First-principles data

Calculations on the (10-16)[1-210] symmetric tilt GB in hcp Re with LAK + Landauer transport (remark: the same calculation in r2SCAN missed its lab check; may depend on the cell's size; the boundary changed form in its last relaxation) yield a specific resistance of 1.41 fΩ m², an average reflection probability R of 66.7 % and a Landauer conductance divided by cross-sectional area of 0.4717 ×10¹⁵ S/m².

Calculations on a junction of two C11b WSi2(110) leads separated by 7 atomic planes of N-terminated NaCl-type TaN(111) (bottom-up layer order, 3:7:3 surface meshes in the common cell, largest strain 3.4%, in-plane misorientation of close-packed rows 19° between layers 1 and 2 and 19° between layers 2 and 3) with r2SCAN + Landauer transport (remark: this method missed its lab check on sharp joins of pure metals; an idealized interface; a layer is distorted or partly rebuilt; sensitive to the cell, as the crystal has few channels; a lower structure may exist) yield a specific resistance of 37.2 fΩ m², an average reflection probability R of 83.3 % and a Landauer conductance divided by cross-sectional area of 0.02241 ×10¹⁵ S/m².

Calculations on the fcc Ir(111) / Rh2Si-terminated MnP-type RhSi(101) junction (bottom-to-top order, commensurate at 12:3 surface unit cells, ≤1.8% strain, close-packed directions aligned) with r2SCAN + Landauer transport (remark: this method missed its lab check on sharp joins of pure metals; an idealized interface; may not be converged; sensitive to the cell, as the crystal has few channels) yield a specific resistance of 5.78 fΩ m², a mean electron reflection probability for incidence from the lower Ir of 93.8 %, a mean reflection probability, electrons incident from upper RhSi of 40.8 % and a Landauer conductance divided by cross-sectional area of 0.1163 ×10¹⁵ S/m².

With r2SCAN + Landauer transport, we obtain for the hcp-Ru(0001)/rocksalt-TiN(001) (4 atomic layers)/hcp-Ru(0001) junction (bottom-up layer order, 16:11:16 surface meshes in the common cell, largest strain 2.1%, in-plane misorientation of close-packed rows 4° between layers 1 and 2 and 4° between layers 2 and 3) (remark: this method missed its lab check on sharp joins of pure metals; an idealized interface) a specific resistance of 1.75 fΩ m², an average reflection probability R of 74.8 % and a Landauer conductance divided by cross-sectional area of 0.4263 ×10¹⁵ S/m².

With r2SCAN + Landauer transport, we obtain for the (42-63) twin boundary in WC-type MoP (remark: this method missed its lab check on pure metals' clean boundaries) a specific resistance of 2.61 fΩ m², an average reflection probability R of 62.7 % and a Landauer conductance divided by cross-sectional area of 0.2401 ×10¹⁵ S/m².

Calculations on the (10-14) twin boundary in WC-type WC with LAK + Landauer transport (remark: the same calculation in r2SCAN missed its lab check on pure metals' clean boundaries; sensitive to the cell, as the crystal has few channels) yield a specific resistance of 11.2 fΩ m², an average reflection probability R of 68.9 % and a Landauer conductance divided by cross-sectional area of 0.06149 ×10¹⁵ S/m².

Calculations on the bcc Mo(110)/CsCl-type NiAl(110) interface (bottom-up sequence, lattice matching 6:4 (surface cells), largest strain 2.5%, in-plane rotation of close-packed rows 16° per successive crystal) with LAK + Landauer transport (remark: the same calculation in r2SCAN missed its lab check on sharp joins of pure metals; an idealized interface) yield a specific resistance of 1.75 fΩ m², a mean electron reflection probability for incidence from the lower Mo of 65.6 %, a mean reflection probability, electrons incident from upper NiAl of 64.7 % and a Landauer conductance divided by cross-sectional area of 0.3721 ×10¹⁵ S/m².

With LAK + Landauer transport, we obtain for the Σ13 (431)[-111] symmetric tilt grain boundary in rock-salt TiN (remark: the same calculation in r2SCAN missed its lab check on pure metals' clean boundaries) a specific resistance of 0.938 fΩ m², an average reflection probability R of 54.5 % and a Landauer conductance divided by cross-sectional area of 0.5806 ×10¹⁵ S/m².

Calculations on the fcc Ir Σ3 [1-10] ATGB with (110)/(114) planes with PBEsol+SOC + Landauer transport (remark: the same calculation in r2SCAN missed its lab check; may not be converged) yield a specific resistance of 0.411 fΩ m², a R̄ (incident from (110) grain) of 43.9 %, a R̄ (incident from (114) grain) of 44.6 % and a Landauer conductance divided by cross-sectional area of 1.079 ×10¹⁵ S/m².

Calculations on the Σ41 (540)[001] symmetric tilt grain boundary in CsCl-type IrAl with PBEsol+SOC + Landauer transport (remark: the same calculation in r2SCAN missed its lab check on pure metals' clean boundaries; a lower structure may exist; the boundary changed form in its last relaxation; may not be converged) yield a specific resistance of 4.83 fΩ m², an average reflection probability R of 59.7 % and a Landauer conductance divided by cross-sectional area of 0.1236 ×10¹⁵ S/m².

Calculations on the C54 TiSi2(001) / 7 atomic planes of N-terminated rock-salt TiN(111) / C54 TiSi2(001) junction (listed from the bottom up, matched at 3:7:3 surface cells, strained by up to 3%, each crystal's close-packed rows turned from the last one's by 18° then 18°, with a the shortest axis and c the longest) with r2SCAN + Landauer transport (remark: this method missed its lab check on sharp joins of pure metals; an idealized interface) yield a specific resistance of 2.99 fΩ m², an average reflection probability R of 61.8 % and a Landauer conductance divided by cross-sectional area of 0.2071 ×10¹⁵ S/m².

Calculations on the fcc Al(111) / 8 O atoms per nm² / fcc Al(111) junction (listed from the bottom up, close-packed rows parallel, the two leads aligned) with r2SCAN + Landauer transport (remark: this method missed its lab check on sharp joins of pure metals; an idealized interface) yield a specific resistance of 0.844 fΩ m², an average reflection probability R of 54.2 % and a Landauer conductance divided by cross-sectional area of 0.6417 ×10¹⁵ S/m².

Calculations on the CsCl-type RuAl(110) / CsCl-type IrAl(110) junction (stacking listed from the bottom, up to 0.2% strain, close-packed rows aligned) with LAK + Landauer transport (remark: the same calculation in r2SCAN missed its lab check on sharp joins of pure metals; an idealized interface) yield a specific resistance of 4.69 fΩ m², an avg. electron reflectance as seen from the bottom RuAl side of 89.3 %, a mean reflection probability, electrons incident from upper IrAl of 48.6 % and a Landauer conductance divided by cross-sectional area of 0.1468 ×10¹⁵ S/m².

With PBEsol + Landauer transport, we obtain for the fcc Al(111) / Si-terminated fluorite NiSi2(111) junction (bottom-up sequence, lattice matching 13:7 (surface cells), largest strain 0.5%, in-plane rotation of close-packed rows 5° per successive crystal) (remark: the same calculation in r2SCAN missed its lab check on sharp joins of pure metals; an idealized interface) a specific resistance of 1.49 fΩ m², a mean electron reflection probability for incidence from the lower Al of 74.7 %, a mean reflection probability, electrons incident from upper NiSi2 of 37.8 % and a Landauer conductance divided by cross-sectional area of 0.3768 ×10¹⁵ S/m².

Calculations on the fcc Rh(001) / 4 atomic planes of rock-salt TiN(001) / fcc Rh(001) junction (bottom-up layer order, 5:4:5 surface meshes in the common cell, largest strain 0.3%, in-plane misorientation of close-packed rows 27° between layers 1 and 2 and 27° between layers 2 and 3) with PBEsol + Landauer transport (remark: the same calculation in r2SCAN missed its lab check on sharp joins of pure metals; an idealized interface) yield a specific resistance of 2.36 fΩ m², an average reflection probability R of 84.8 % and a Landauer conductance divided by cross-sectional area of 0.3592 ×10¹⁵ S/m².

Calculations on the asymmetric 48.9° grain boundary (1 -4 0)/(-10 -2 7) (Σ51) in fluorite CoSi2 with r2SCAN + Landauer transport (remark: this method missed its lab check on pure metals' clean boundaries; a form of nearly equal energy has another resistance) yield a specific resistance of 2.94 fΩ m², a R̄ (incident from (1 -4 0) grain) of 69.9 %, a R̄ (incident from (-10 -2 7) grain) of 70.4 % and a Landauer conductance divided by cross-sectional area of 0.2385 ×10¹⁵ S/m².